Calculated properties

PBEsol gives Hg₂Zn₃S₅ [#160] a mean electron mass of 0.07 m_e.

PBE predicts that LuScGa₂O₆ [#164] has a mean electron mass of 0.35 m_e.

PBE+D3(BJ) predicts that MoW3Se12 [P4] (remark: doubtful: the gap is so narrow that the bands may be inverted) has a mean electron mass of 0.32 m_e.

LAK gives Ag4AlGa3O8 [R-3m] a mean electron mass of 0.40 m_e.

GLLB-SC gives a two-dimensional (2D) nanosheet of 3R-gallium selenide (1 ML) a mean electron mass of 0.17 m_e.

PBE+D3(BJ) gives HfTiBr5Cl3 [P1] (remark: doubtful) a mean electron mass of 3.73 m_e.

r2SCAN predicts that Mg₂Zn₃Cd₃O₈ [#6] has a mean electron mass of 0.20 m_e.

revPBE+D3(BJ) gives a two-dimensional (2D) nanosheet of 6R-lead iodide (1 ML) a mean electron mass of 0.28 m_e.

PBEsol predicts that a two-dimensional (2D) nanosheet of Mo₄TeSeS₆ has a mean electron mass of 0.70 m_e.

SCAN gives a sheet of GaTe [R3m] (2 layers) a mean electron mass of 0.27 m_e.

PBEsol predicts that Mg₂HfGeO₆ [#8] has a mean electron mass of 0.41 m_e.

LDA gives Cu₃TaSeS₃ [#160] a mean electron mass of 1.20 m_e.